[DFT (PBE)] ZrWGe2 [P-6m2] (remark: doubtful: the cell is unstable against strain in DFT): elastic constant C11 = 144.8 GPa, elastic constant C12 = 167.8 GPa, elastic constant C13 = 108.7 GPa, elastic constant C33 = 169.2 GPa, elastic constant C44 = 83.08 GPa
[CHGNet 0.3.0 (machine-learned potential)] AgInO3 [R3m]: elastic constant C11 = 139.9 GPa, elastic constant C12 = 160.9 GPa, elastic constant C13 = 105.1 GPa, elastic constant C33 = 183.4 GPa, elastic constant C44 = 38.42 GPa
[SevenNet-l3i5 (machine-learned potential)] Mo6NiS8 [R-3]: elastic constant C11 = 81.60 GPa, elastic constant C12 = 47.92 GPa, elastic constant C13 = 44.02 GPa, elastic constant C33 = 216.8 GPa, elastic constant C44 = 17.34 GPa
[MACE-MPA-0 (machine-learned potential)] LuO8ScTa2 [#82]: elastic constant C11 = 213.6 GPa, elastic constant C12 = 189.6 GPa, elastic constant C13 = 62.09 GPa, elastic constant C33 = 211.5 GPa, elastic constant C44 = -13.36 GPa
[r2SCAN meta-GGA] fcc Fe (remark: doubtful: the cell is unstable against strain in DFT): elastic constant C11 = 89.88 GPa, elastic constant C12 = 191.9 GPa, elastic constant C44 = 63.22 GPa [expt.: C11 154 GPa (γ (fcc), single crystal, 1428 K, adiabatic, approximate), C12 122 GPa (γ (fcc), single crystal, 1428 K, adiabatic, approximate), C44 77 GPa (fcc, 1428 K)]